Computed values

formula & space group & case & functional & specific surface energy [J/m2] \\
\hline
FeRuTi$_{6}$ & I4/mmm & (100) slab, t$_{film}$ = 6.3 Å & PET-OMat-S (machine-learned potential) & 1.78 \\
HfNiSi3 & Cmmm & (100) surface, 7.7 Å film & MACE-MPA-0 (machine-learned potential) & 1.50 \\